First-principles data

| formula | space group | theory | result |
|---|---|---|---|
| RbCeMgTe₃ | #63 | r2SCAN+rVV10 | electron effective mass along a 12 mₑ; me* along c 22 mₑ |
| CrRhBr₆ | #5 | r2SCAN+U+rVV10 | effective electron mass at 9° to the [101] direction 1.1 mₑ; electron effective mass along the b axis 3.2 mₑ; effective electron mass at 10° to the [10−1] direction 4.9 mₑ |
| GdSeF | #129 | r²SCAN | electron effective mass in the ab plane 0.38 mₑ; me* along c 1.2 mₑ |
| AgBr₅ | #11 | r2SCAN+rVV10 | electron effective mass along the b axis 0.84 mₑ; effective electron mass at 10° to the [10−1] direction 2.3 mₑ; effective electron mass at 4° to the [101] direction 5.4 mₑ |